Within TASK on r²SCAN geometries, InGaZnO₄ (R3m) doped with antimony to 4.9×10²⁰ atoms/cm³ (4% of the zinc sites) (crystal with Ga and Zn in separate layers, periodic array of neutral dopants, at the undoped r2SCAN lattice, site symmetry m, no spin-orbit coupling) (remark: the same calculation in HSE06 missed its lab check) is found to have a Burstein–Moss shift ΔEBM (undoped host, rigid bands, same electron concentration) of 0.721 eV, an optical effective mass of the undoped host in the rigid-band approximation at the same electron concentration of 0.369 m0 and a ħω_p (unscreened, undoped host in the RBA, equal electron density) of 1.35 eV.
An N atom (in C4H13N2Si; bonded to 2 C and Si; one of 2 alike) of the adsorbed product of the step Ge-H* + SiH(NMe2)3 → Ge-SiH(NMe2)2* + HNMe2 on hydrogen-passivated Ge(100)-2×1 surface with a single H on every dimer atom (coverage 0.78 per nm²) was studied in HSE06 ΔSCF on r²SCAN+rVV10 geometries (remark: not checked against measurements; the product may have lower forms), where its N 1s CLS (ref.: N bonded to 2 C and Si in SiH(NMe2)3 gas) equals -0.90 eV.
Within HSE06 hybrid DFT, P_C–H complex near the SiO₂/4H-SiC(112̄0) interface (2.1 Å into the 4H-SiC from interface 1) (remark: one site in one model) is found to have a total spin magnetisation in charge state 0 of 0.00 μB.
The reaction Sn(NMe2)4 → Sn(NMe2)3* + NMe2* (dissociative adsorption) on clean anatase (101) face of TiO₂ (1.16 nm² cell) was studied in HSE06-D3(BJ)//r²SCAN+rVV10 (remark: r2SCAN+rVV10 missed its lab check on barriers; crowded by its periodic images), where its activation energy Ea measured from the adsorbed state equals 0.03 eV, its ΔE‡ relative to separated reactants equals -2.50 eV, its activation barrier for the reverse reaction equals 0.09 eV and its overall kinetic barrier (largest E_later − E_earlier over all pairs of states) equals 0.03 eV.
A surface Ta atom (bonded to H and 3 N; level with the adsorbate-free surface's top heavy atom; one of 3 alike) beside reacted iPrOH (split into C3H7O (on Ta) and H (on Ta)) on bare θ-TaN(0001), ending in Ta (coverage 1.12 per nm²) was studied in RPBE ΔSCF on r²SCAN+rVV10 geometries (remark: its lab check passed, but had no case like this; the surface is metastable, as it has a lower form; other products may be lower), where its XPS chemical shift of Ta 4f7/2 from the substrate component equals -0.72 eV.
Within PBEsol on HSE06 geometries, an Au-for-In substitution in indium phosphide (InP) (charge +1, spin 3/2, about Td symmetry, nucleus: In with 4 P at 2.56 Å, 7.22 Å from the atom with the most spin, mean of 12 alike) (remark: the ground state is unsure; a mean over unlike nuclei or directions; not a gapped ground state in this method; the isotropic part lacks core polarization) is found to have an A_iso(¹¹⁵In) of -4.73 MHz and a b(¹¹⁵In) (A∥ = a + 2b) of -0.12 MHz.
Within transition-state theory with Eckart tunneling on ωB97M-V//ωB97X-D3(BJ), the gas-phase oxidative addition Pt(CH3)2(cod) + H2S → PtH(CH3)2(cod)(SH) (cod: 1,5-cyclooctadiene) (remark: this method missed its lab check on rates; part of the path wasn't followed, so the barrier may be higher; may be far slower at low pressure) is found to have a log10(k∞/k_coll) at 100 °C of -17.8, a log10(k∞/k_coll) at 200 °C of -15.0, a log10(k∞/k_coll) at 300 °C of -13.1 and a log10(k∞/k_coll) at 400 °C of -11.8.
gaseous Si(OMe)3 (name: trimethoxosilicon) was studied in G0W0@ωB97X-D3(BJ)//ωB97X-D3(BJ) (remark: not checked against measurements), where its EB of occupied level 7 (numbered from the HOMO, degenerate levels grouped) equals 15.2 eV, its EB of occupied level 8 (numbered from the HOMO, degenerate levels grouped) equals 15.3 eV, its EB of occupied level 9 (numbered from the HOMO, degenerate levels grouped) equals 15.8 eV, its EB of occupied level 10 (numbered from the HOMO, degenerate levels grouped) equals 16.0 eV, its EB of occupied level 11 (numbered from the HOMO, degenerate levels grouped) equals 16.6 eV and its EB of occupied level 12 (numbered from the HOMO, degenerate levels grouped) equals 18.0 eV.
the post-reaction complex for the gas-phase ligand metathesis GaH₂(C₂H₅) + AlH₃ → GaH₃ + AlH₂(C₂H₅) (singlet) was studied in r²SCAN-D4//ωB97X-D3(BJ) (remark: not checked against measurements), where its ΔH(298 K) relative to separated reactants equals -151.3 kJ mol⁻¹.
NH₃* dissociation to NH₂* + H* on CO/Rh(111) with 9.9 CO species/nm² (1.01 nm² cell) was studied in rev-vdW-DF2 (remark: not checked against measurements), where its ΔEr (each adsorbed species calculated separately) equals 1.11 eV.
O-site C with added F close to the a-SiO₂/a-InGaZnO₄ interface (1.7 Å into the amorphous InGaZnO4 from interface 1) was studied in r2SCAN meta-GGA (remark: one site in one model; includes a wider rearrangement of the stack; an unsure charge correction; its depth differs with its charge; not checked against measurements), where its EB, positive when bound, relative to interstitial F 5.1 Å deep in amorphous InGaZnO₄, EF = E_VBM of amorphous InGaZnO₄ equals 0.32 eV, its binding energy versus interstitial F 5.1 Å into amorphous InGaZnO₄, positive if bound, EF at the center of the a-InGaZnO₄ band gap equals 0.32 eV and its F dissociation energy to interstitial F 5.1 Å into a-InGaZnO₄, EF at the CBM of a-InGaZnO₄ equals 0.32 eV.
Sc on Si's site next to interstitial F in 4H-SiC [P63mc] (4H polytype, charge -2, Cs symmetry) was studied in PBEsol at r²SCAN's lattice, where its ⟨d(F–Si)⟩ over 2 Si neighbors of the defect F equals 1.913 Å.
Within LAK on r²SCAN geometries, an O atom (bonded to 3 In and 1 Ga; 3.59 Å from the defect) at an O vacancy holding two H (charge +2; as one H on metal and a hydroxyl; the missing O was bonded to 4 In; nearest metals In at 2.1 Å, In at 2.5 Å, In at 2.6 Å, In at 3.1 Å and In at 3.7 Å) in amorphous In-Ga-Zn oxide (In:Ga:Zn = 3:1:1) (remark: such values missed their lab check; a learned potential made the glass) is found to have a ¹⁷O quadrupolar coupling constant C_Q of 2.24 MHz.
monoclinic HfO₂ (P21/c) alloyed with Y and P at 3.12% and 3.12% of the metal sites, respectively (stress-free, one quasi-random Hf30YPO64 cell) was studied in HSE06 hybrid DFT (remark: not checked against measurements), where its calculated band-gap energy (counting any defect levels) equals 5.84 eV.
An O-for-N substitution complexed with a Ti-for-Al substitution in aluminum nitride (AlN) (charge -1, spin 3/2, about C1 symmetry, nucleus: Al with 3 N at 1.90 to 1.95 Å and 1 O at 1.91 Å, 2.85 Å from the atom with the most spin) was studied in r²SCAN on HSE06 geometries (remark: the isotropic part lacks core polarization), where its isotropic ²⁷Al HFCC equals 40.2 MHz and its ²⁷Al anisotropic hyperfine constant b (A∥ = a + 2b) equals 5.41 MHz.
Within rev-vdW-DF2//r²SCAN+rVV10, HCOOH adsorbed on bare wurtzite ZnO(10-10) (coverage 0.75 per nm², intact) (remark: at best metastable, as a reacted form is lower in r2SCAN+rVV10) is found to have an E_ads (negative for stable adsorption) of -0.86 eV.